Computed values

1. cristobalite-like GeSe₂ [I4̄2d], Asᵢ: DD-RSH-CAM (remark: this charge state isn't settled) nearest-neighbour As–Se distance, charge state 0 2.37 Å, nearest-neighbour As–Se distance, charge state -1 2.40 Å, nearest-neighbour As–Ge distance, charge state -2 2.43 Å
2. wurtzite CdSe [P63mc], As on Cd's site: DD-RSH-CAM nearest-neighbour As–Se distance, charge state 0 2.58 Å, off-centre displacement of the As atom at charge 0 0.69 Å